Compound, Symmetry, System, Functional, Remark, Result, measured
HfZr2NbN4, P-6m2, "C substituting for N (next to 3 Nb and 3 Zr), 1 in 16", DFT (PBEsol), -, unit cell dimension a 3.105 Å; c lattice constant 10.88 Å; mean dopant-site bond length (CN = 6) 2.248 Å; relative change in volume per atom 0.376 %, -
ordered In0.5Ga0.5P, "Cm, #8", -, DFT (PBEsol), -, unit cell dimension a 13.25 Å; b-axis lattice constant 3.988 Å; c lattice constant 11.34 Å; mass density 4.532 g/cc; average nearest-neighbor distance 2.398 Å; β (conventional cell) 115.3 degrees, -
mercuric sulfide, "P63mc, #186", -, DFT (PBEsol), -, unit cell dimension a 4.165 Å; c lattice constant 20.39 Å, -
Zr3Al, P63/mmc, -, r2SCAN meta-GGA, -, unit cell dimension a 6.201 Å; c lattice constant 5.061 Å; mass density 5.925 g/cc; average nearest-neighbor distance 3.016 Å; minimum atomic pair distance r_min 2.999 Å, Zr3Al (Pm-3m): density = 5.971 g/cm³ (X-ray density)
Ba2MgB6O12, "R-3, #148", "Ba-site Na (Na_Ba), 1 in every 4 substituted", DFT (PBE), -, unit cell dimension a 7.136 Å; c lattice constant 17.12 Å; mean dopant-site bond length (CN = 9) 2.890 Å; relative change in volume per atom -0.108 %, -
TaW3Si8, "Cmmm, #65", -, DFT (PBEsol), -, unit cell dimension a 4.553 Å; b-axis lattice constant 7.895 Å; c lattice constant 9.095 Å, -
ordered Ta0.5Nb0.5As2, "Cm, #8", -, r2SCAN meta-GGA, -, unit cell dimension a 9.369 Å; b-axis lattice constant 3.419 Å; c lattice constant 7.819 Å; mass density 8.751 g/cc; average nearest-neighbor distance 2.605 Å; β (conventional cell) 119.6 degrees, -
ZrTiMoSi6, P2, "Hf substituting for Zr, 1 in 4", DFT (PBEsol), -, unit cell dimension a 4.751 Å; b-axis lattice constant 6.567 Å; c lattice constant 4.756 Å; mean dopant-site bond length (CN = 10) 2.705 Å; relative change in volume per atom -0.260 %, -
ordered ZnS0.2Se0.8, "I-4m2, #119", -, DFT (PBEsol), -, unit cell dimension a 3.950 Å; c lattice constant 27.87 Å; mass density 5.153 g/cc; average nearest-neighbor distance 2.409 Å; minimum atomic pair distance r_min 2.350 Å, -
tetragonal Ba-122, -, "As-site P (P_As), dopant: P, 25%", DFT (PBE), doubtful, unit cell dimension a 3.938 Å; c lattice constant 12.59 Å; mean dopant-site bond length (CN = 4) 2.205 Å; relative change in volume per atom -2.227 %, -
bismuth monotelluride, "P-3m1, #164", "Bi-site Sn (Sn_Bi) (site 1 of 3), 1 in every 18 substituted", PBE+D3(BJ), -, unit cell dimension a 4.391 Å; c lattice constant 24.04 Å; mean dopant-site bond length (CN = 6) 3.134 Å; relative change in volume per atom -0.326 %, -
ordered Ge0.5Si0.5O2, "C2, #5", -, DFT (PBEsol), -, unit cell dimension a 8.908 Å; b-axis lattice constant 5.042 Å; c lattice constant 8.421 Å; mass density 2.893 g/cc; average nearest-neighbor distance 1.675 Å; β (conventional cell) 90.89 degrees, -
MgCd5Se3Te3, "P3m1, #156", "Te-site P (P_Te) (next to 3 Cd and 1 Mg), 1 in every 9 substituted", DFT (PBEsol), -, unit cell dimension a 4.395 Å; c lattice constant 21.76 Å; mean dopant-site bond length (CN = 4) 2.483 Å; relative change in volume per atom -2.073 %, -
MnNiCl2I2, "Cm, #8", -, rev-vdW-DF2, -, unit cell dimension a 12.59 Å; b-axis lattice constant 3.804 Å; c lattice constant 6.552 Å; mass density 4.716 g/cc; average nearest-neighbor distance 2.561 Å; β (conventional cell) 100.4 degrees, -
Hf6NiSb2, P31m, -, DFT (PBE), -, unit cell dimension a 7.723 Å; c lattice constant 3.622 Å, -
ordered KBr0.75Cl0.25, "Im-3m, #229", -, DFT (PBEsol), -, unit cell dimension a 7.780 Å; mass density 3.044 g/cc; average nearest-neighbor distance 3.369 Å; avg. distance from Br to its 8 NNs 3.369 Å, -